DFT results

gas-phase reaction Al(CH<sub>3</sub>CH(CH<sub>3</sub>)O)(CH<sub>3</sub>)<sub>2</sub> + F → Al(CH<sub>3</sub>CH(CH<sub>2</sub>)O)(CH<sub>3</sub>)<sub>2</sub> + HF, an abstraction | ωB97X-D3(BJ) | entropy change of the reaction at 298 K and 1 bar: 15.4 J/(mol K) | zero-point energy correction to the reaction enthalpy: -14.6 kJ/mol
niobium trialuminide in I4/mmm, D0₂₂ lattice compressed along [100] under uniaxial stress, transverse and shear stresses relaxed | RPBE (remark: past the first instability in r2SCAN) | compressive load per unit instantaneous area at 12% axial shortening: 20.8 GPa | compressive load per unit instantaneous area at 12.5% axial shortening: 20.6 GPa | compressive load per unit instantaneous area at 13% axial shortening: 19.8 GPa | compressive load per unit instantaneous area at 14% axial shortening: 16.2 GPa